| formula | symmetry | system | theory | bond length r(C–Re) in the defect centre [Å] |
|---|---|---|---|---|
| 2H-molybdenum(IV) sulfide | P63/mmc, No. 194 | complex formed by C replacing S and Re replacing Mo, 2H polytype, lattice fixed to experiment, defect charge -1, point group Cs | PBEsol | 1.976 |